Simulation summary

Task: estimate the HSE result for CaHfPb2O6 (P4mm, no. 99) (remark: doubtful: two programs disagree under PBEsol).
Answer: average nearest-neighbor distance at the 12-coordinate Ca site 2.930 angstrom